Simulation summary

| formula | case | functional | distance from the B atom to its nearest neighbour, Sb (charge -3) [Å] | displacement of the B atom from the lattice site (charge -3) [Å] |
|---|---|---|---|---|
| orthorhombic antimony selenide | point defect B_Se, Wyckoff 4c, CN = 5 (Sb), d_avg = 3.00 Å | HSE06 | 2.26 | 0.45 |